Simulation summary

r2SCAN run on AcNpN3 (actinium neptunium nitride) (R-3c, No. 167), neutral Ac vacancy (V_Ac), Ac-rich finished: ΔEf without atomic relaxation = 10.40 eV, ΔM_tot = 1 μB